First-principles data

Crystal & Space group & Method & Remark & Enthalpy of mixing ΔH_mix from the F-43m end members MgZrIrIn and MgHfIrIn [meV per atom] \\
\hline
Mg3HfZr2Ir3In3 & Imm2 & rSCAN & doubtful: it includes the strain energy of another functional's geometry & -0.439 \\